crystal, case, method, remark, substitution energy [eV]
half-Heusler VCoSb, "Mo_V center, 1 in 8", vdW-DF-cx, doubtful: it includes the strain energy of another functional's geometry, 1.01